Simulation summary

- K2Ti5Se8 in Pm: r2SCAN meta-GGA total magnetic moment per atom 0.1 μB per atom